{"formula": "Nb2AsP", "sg": "Imm2", "xc": "PET-OMAD-S (machine-learned potential)", "remark": "without LO-TO splitting", "highest zone-center phonon [cm⁻¹]": 361}
{"formula": "SiAl7", "sg": "P4/mmm", "case": "neutral Al vacancy defect (site 1 of 3), 32-atom cell", "xc": "DFT-PBE", "density of states within about 0.4 eV of the Fermi level [states/eV per atom]": 0.396}
{"formula": "spinel cadmium indate", "xc": "HSE06@PBE", "theoretical widest gap near the Fermi level [eV]": 2.283, "theoretical gap between filled and empty levels [eV]": 2.283}
{"formula": "Ag2Cu2Al", "sg": "R3m", "case": "Si substituting for Al, 25% Si", "xc": "revPBE", "density of states within about 0.4 eV of the Fermi level [states/eV per atom]": 0.286}
{"formula": "barium silver tin sulfide (BaAg2SnS4)", "sg": "I222", "case": "(0 1 0) surface, 10.7 Å film", "xc": "DFT-PBEsol", "electron affinity [eV]": 4.16}
{"formula": "Hf3Nb2C2N3", "sg": "Imm2", "xc": "r²SCAN+rVV10", "remark": "doubtful: it includes the strain energy of another functional's geometry", "formation energy [eV per atom]": -1.42}
{"formula": "Sb4Se3Te3", "sg": "C2/m", "case": "nanosheet, 2 layers", "xc": "HSE06+D3(BJ)", "ionization energy [eV]": 5.20}
{"formula": "α-cristobalite SiO2", "sg": "P43212", "case": "(100) surface, 10.1 Å film", "experimental value": "SiO2 (phase not stated): electron affinity = 0.9 eV", "xc": "r²SCAN+D3(BJ)", "electron affinity [eV]": 4.24}
{"formula": "Mn4Co2CuAuAl8", "sg": "Fmmm", "xc": "PET-OMat-S (machine-learned potential)", "formation energy [eV per atom]": -0.35}
{"formula": "Ge2Si5", "sg": "Cm", "case": "neutral Ge antisite on the Si site (site 2 of 10), 42-atom cell", "xc": "DFT-r2SCAN", "theoretical widest gap near the Fermi level [eV]": 0.752, "theoretical gap between filled and empty levels [eV]": 0.752}
{"formula": "zinc indium sulfide (Zn15InS16)", "sg": "P3m1", "xc": "DFT-PBEsol", "lattice constant a [Å]": 7.631, "lattice constant c [Å]": 12.54}
{"formula": "CaC2-type barium peroxide", "case": "(0 0 1) surface, 6.8 Å film", "xc": "DFT-r2SCAN", "electron affinity [eV]": 1.64}
{"formula": "titanium", "case": "(10-10) surface slab, about 10 Å thick, with Nb for the outermost Ti", "xc": "DFT-PBEsol", "mean distance to the nearest neighbour [Å]": 2.727, "height between the outermost atoms [Å]": 7.460, "distance from a replaced site to the nearest atom of the rest of the film [Å]": 2.726}
{"formula": "Li2CaSi", "sg": "P4/mmm", "xc": "SevenNet-l3i5 (machine-learned potential)", "elastic constant C44 [GPa]": 13.52, "Poisson's ratio (Hill average)": 0.357}
{"formula": "Sc3AlN4", "sg": "P-43m", "xc": "DFT-r2SCAN", "lattice constant a [Å]": 4.756}
{"formula": "niningerite (magnesium sulfide)", "case": "neutral S vacancy defect, 32-atom cell, S-rich", "xc": "WC", "remark": "doubtful: it includes the strain energy of another functional's geometry", "formation energy [eV]": 4.35}
{"formula": "lanthanum yttrium aluminum oxide (LaYAl2O6)", "sg": "R32", "case": "neutral Al antisite on the Y site, 40-atom cell, from the pure elements", "xc": "DFT (LDA)", "remark": "doubtful: it includes the strain energy of another functional's geometry", "formation energy [eV]": 4.53}
{"formula": "MoSTe", "case": "neutral Te-on-S antisite in a sheet, 36-atom cell", "xc": "DFT-HSE06", "theoretical widest gap near the Fermi level [eV]": 1.671, "theoretical gap between filled and empty levels [eV]": 1.671}
{"formula": "titanium platinum silicide (TiPtSi2)", "sg": "Pmn21", "case": "(1 0 0) surface, 8.1 Å film", "xc": "DFT-PBEsol", "density of states within about 0.2 eV of the Fermi level [states/eV per atom]": 0.503}
{"formula": "ZrSiN2O", "sg": "Cm", "xc": "MACE-MPA-0 (machine-learned potential)", "volume [Å³ per atom]": 14.8}
{"formula": "tantalum niobium nitride (Ta2NbN3)", "sg": "P-62m", "case": "(10-10) surface, 13.5 Å film", "xc": "DFT-PBE", "remark": "doubtful: it includes the strain energy of another functional's geometry", "surface energy [J/m²]": 3.26}
{"formula": "delafossite YCuO2", "sg": "R-3m", "case": "Mg at the Cu position, 1 in 7", "xc": "DFT-PBE", "remark": "doubtful: it includes the strain energy of another functional's geometry", "substitution energy [eV]": -0.77}
{"formula": "Ge2SbAuTe5", "sg": "P3m1", "case": "Br at the Te position (next to 6 Ge), 1 in 20", "xc": "DFT-PBE", "substitution energy [eV]": -0.67}
{"formula": "cesium potassium manganese hydride (CsKMnH6)", "sg": "F-43m", "case": "(1 1 0) surface, 6.0 Å film", "xc": "DFT-PBE", "ionization energy [eV]": 4.89}